{"formula": "BH₂N(C(CH₃)(NCH₃))(CH₃)* → Me-amd* + BH₂* on the Ru(0001) surface", "case": "Me-amd: N,N'-dimethylacetamidinate", "xc": "rev-vdW-DF2", "remark": "this method missed its lab check; a lower, chelated state may have been missed", "forward activation barrier from the adsorbed reactant [eV]": 0.95}
{"formula": "reaction Ir(MeCp)(cod)* → Ir(cod)* + (MeCp)* on Ir(100)", "case": "cod: 1,5-cyclooctadiene", "xc": "r²SCAN+rVV10//rev-vdW-DF2", "remark": "the same calculation in rev-vdW-DF2 missed its lab check; the path may rise further; only an estimate, as no saddle converged", "forward activation barrier from the adsorbed reactant [eV]": 0.11, "apparent activation energy relative to the gas-phase reactant [eV]": -2.00}